{"formula": "Nb5Al3", "sg": "Cmmm, No. 65", "case": "lattice parameters set to Nb5In3 values", "xc": "r2SCAN meta-GGA", "D(E) averaged from about 0.2 eV below to about 0.2 eV above EF [states/eV per atom]": 0.679}